Within r²SCAN+rVV10 with HSE06 band edges, a cubic K$_{2}$S (111)/rhombohedral AgScO$_{2}$ (01$\bar{1}$2) stack is found to have a valence offset (film less substrate) of 0.581 eV and a conduction offset (film less substrate) of 0.414 eV.